Computed values

Y2Ru2In in Immm / r2SCAN (remark: metallic, and in good metals electrons carry most of the heat) / B/G: 2.74 / P-wave velocity VP: 4.56 km/s / S-wave velocity VS: 2.26 km/s / Debye velocity: 2.54 km/s / T_Debye: 272 K / amorphous limit of the lattice thermal conductivity: 0.66 W/mK
YScMg2Au4 in R-3m / r2SCAN (remark: metallic, and in good metals electrons carry most of the heat) / B/G: 3.01 / P-wave velocity VP: 3.67 km/s / S-wave velocity VS: 1.76 km/s / Debye velocity: 1.98 km/s / T_Debye: 219 K / amorphous limit of the lattice thermal conductivity: 0.55 W/mK
ZrFe4Si2 in Pnnm / r2SCAN (remark: metallic, and in good metals electrons carry most of the heat) / B/G: 1.97 / P-wave velocity VP: 6.17 km/s / S-wave velocity VS: 3.39 km/s / Debye velocity: 3.78 km/s / T_Debye: 473 K / amorphous limit of the lattice thermal conductivity: 1.3 W/mK
strontium selenogallate (SrGa2Se4) in Cccm / r²SCAN+rVV10 / B/G: 1.60 / P-wave velocity VP: 3.69 km/s / S-wave velocity VS: 2.15 km/s / Debye velocity: 2.39 km/s / T_Debye: 238 K / amorphous limit of the lattice thermal conductivity: 0.50 W/mK
Zr2Zn3In in Fmmm / r2SCAN (remark: metallic, and in good metals electrons carry most of the heat) / B/G: 1.50 / P-wave velocity VP: 5.23 km/s / S-wave velocity VS: 3.11 km/s / Debye velocity: 3.44 km/s / T_Debye: 389 K / amorphous limit of the lattice thermal conductivity: 0.92 W/mK
CoSeO4·5H2O in P-1 / r²SCAN+U+rVV10 / B/G: 2.26 / P-wave velocity VP: 4.85 km/s / S-wave velocity VS: 2.56 km/s / Debye velocity: 2.86 km/s / T_Debye: 413 K / amorphous limit of the lattice thermal conductivity: 1.3 W/mK
Ca2Ni4IrGe3 in P-4m2 / r2SCAN (remark: metallic, and in good metals electrons carry most of the heat) / B/G: 3.25 / P-wave velocity VP: 4.75 km/s / S-wave velocity VS: 2.22 km/s / Debye velocity: 2.50 km/s / T_Debye: 295 K / amorphous limit of the lattice thermal conductivity: 0.81 W/mK
YZr3Al8 in R3m / r2SCAN (remark: metallic, and in good metals electrons carry most of the heat) / B/G: 1.18 / P-wave velocity VP: 7.31 km/s / S-wave velocity VS: 4.61 km/s / Debye velocity: 5.07 km/s / T_Debye: 574 K / amorphous limit of the lattice thermal conductivity: 1.3 W/mK
C5H18N2O21Se6V3 in P1 / r²SCAN+U+rVV10 / B/G: 2.08 / P-wave velocity VP: 4.17 km/s / S-wave velocity VS: 2.26 km/s / Debye velocity: 2.52 km/s / T_Debye: 341 K / amorphous limit of the lattice thermal conductivity: 1.0 W/mK
CsFeMo2O8 in P-3 / r²SCAN+U / B/G: 0.91 / P-wave velocity VP: 3.11 km/s / S-wave velocity VS: 2.08 km/s / Debye velocity: 2.27 km/s / T_Debye: 256 K / amorphous limit of the lattice thermal conductivity: 0.58 W/mK
Mg6AuAl2 in P-62m / r2SCAN (remark: metallic, and in good metals electrons carry most of the heat) / B/G: 2.00 / P-wave velocity VP: 4.98 km/s / S-wave velocity VS: 2.73 km/s / Debye velocity: 3.04 km/s / T_Debye: 334 K / amorphous limit of the lattice thermal conductivity: 0.79 W/mK
Li2B2Se5 in C2/c / r2SCAN / B/G: 1.43 / P-wave velocity VP: 4.56 km/s / S-wave velocity VS: 2.74 km/s / Debye velocity: 3.03 km/s / T_Debye: 341 K / amorphous limit of the lattice thermal conductivity: 0.80 W/mK
HgZnTe2 in Pna21 / r²SCAN+rVV10 / B/G: 2.60 / P-wave velocity VP: 3.21 km/s / S-wave velocity VS: 1.62 km/s / Debye velocity: 1.81 km/s / T_Debye: 172 K / amorphous limit of the lattice thermal conductivity: 0.36 W/mK
Zr5Sn3C in P63/mcm / r2SCAN (remark: metallic, and in good metals electrons carry most of the heat) / B/G: 1.58 / P-wave velocity VP: 5.44 km/s / S-wave velocity VS: 3.19 km/s / Debye velocity: 3.53 km/s / T_Debye: 386 K / amorphous limit of the lattice thermal conductivity: 0.88 W/mK
BaY2MnS5 in I4/mcm / r2SCAN / B/G: 1.99 / P-wave velocity VP: 5.10 km/s / S-wave velocity VS: 2.80 km/s / Debye velocity: 3.12 km/s / T_Debye: 329 K / amorphous limit of the lattice thermal conductivity: 0.74 W/mK
YRh4CuSn2 in R-3m / r2SCAN (remark: metallic, and in good metals electrons carry most of the heat) / B/G: 3.29 / P-wave velocity VP: 4.54 km/s / S-wave velocity VS: 2.11 km/s / Debye velocity: 2.38 km/s / T_Debye: 279 K / amorphous limit of the lattice thermal conductivity: 0.76 W/mK
Li4Ta3NbO12 in R3 / r2SCAN / B/G: 1.51 / P-wave velocity VP: 6.01 km/s / S-wave velocity VS: 3.56 km/s / Debye velocity: 3.95 km/s / T_Debye: 536 K / amorphous limit of the lattice thermal conductivity: 1.5 W/mK
Ca5Bi in Cmmm / r2SCAN (remark: metallic, and in good metals electrons carry most of the heat) / B/G: 1.47 / P-wave velocity VP: 3.75 km/s / S-wave velocity VS: 2.24 km/s / Debye velocity: 2.48 km/s / T_Debye: 223 K / amorphous limit of the lattice thermal conductivity: 0.42 W/mK
SrRu2Sb2 in I4/mmm / r2SCAN (remark: metallic, and in good metals electrons carry most of the heat) / B/G: 1.83 / P-wave velocity VP: 4.38 km/s / S-wave velocity VS: 2.46 km/s / Debye velocity: 2.74 km/s / T_Debye: 288 K / amorphous limit of the lattice thermal conductivity: 0.65 W/mK
BaNiPtAl5 in Imm2 / r2SCAN (remark: metallic, and in good metals electrons carry most of the heat) / B/G: 1.39 / P-wave velocity VP: 5.09 km/s / S-wave velocity VS: 3.08 km/s / Debye velocity: 3.41 km/s / T_Debye: 379 K / amorphous limit of the lattice thermal conductivity: 0.87 W/mK
ZnFeGaO4 in Imma / r²SCAN+U / B/G: 2.36 / P-wave velocity VP: 7.21 km/s / S-wave velocity VS: 3.75 km/s / Debye velocity: 4.20 km/s / T_Debye: 570 K / amorphous limit of the lattice thermal conductivity: 1.7 W/mK
TaFeB in P-62m / r2SCAN (remark: metallic, and in good metals electrons carry most of the heat) / B/G: 1.41 / P-wave velocity VP: 6.41 km/s / S-wave velocity VS: 3.87 km/s / Debye velocity: 4.28 km/s / T_Debye: 573 K / amorphous limit of the lattice thermal conductivity: 1.6 W/mK
Sc3HfCo4 in Pmmm / r2SCAN (remark: metallic, and in good metals electrons carry most of the heat) / B/G: 1.59 / P-wave velocity VP: 5.37 km/s / S-wave velocity VS: 3.14 km/s / Debye velocity: 3.48 km/s / T_Debye: 415 K / amorphous limit of the lattice thermal conductivity: 1.0 W/mK
WMo8 in I4/mmm / r2SCAN (remark: metallic, and in good metals electrons carry most of the heat) / B/G: 2.13 / P-wave velocity VP: 6.36 km/s / S-wave velocity VS: 3.41 km/s / Debye velocity: 3.81 km/s / T_Debye: 453 K / amorphous limit of the lattice thermal conductivity: 1.2 W/mK